When Cr4AgZnSe8 (space group F-43m) is calculated with MS0, the net magnetization is 0.81 Bohr magnetons per atom.
When NiCo2Ge2(11-20) (space group P-6m2, #187) (t_film = 3.9 Å) is calculated with HSE06 hybrid DFT (remark: not the ground state), the net magnetization is 0.80 Bohr magnetons per atom.
We ran r2SCAN meta-GGA on the (100) surface of NbVN2 (space group Imm2) (5.7 Å film) (remark: doubtful) and found that its net magnetization is 0.25 Bohr magnetons per atom.
We ran TASK on the (0001) surface of D019 Co3Pt (space group P63/mmc) (6.1 Å film) and found that its net magnetization is 1.56 Bohr magnetons per atom.
We ran HSE06 hybrid DFT on CuMoO4(110) (space group Cmcm, #63) (t_film = 9.6 Å) and found that its net magnetization is 0.33 Bohr magnetons per atom.
We ran DFT-LDA on the (110) surface of Fe4Pt3Ni (space group P4/mmm) (3.8 Å film) and found that its net magnetization is 1.77 Bohr magnetons per atom.
We ran DFT (PBEsol) on Co3CuO (space group Pm-3m, #221) and found that its net magnetization is 0.78 Bohr magnetons per atom.
We ran BLYP on Cs2MnBr6(110) (space group Fm-3m, #225) (t_film = 11.2 Å) and found that its net magnetization is 0.33 Bohr magnetons per atom.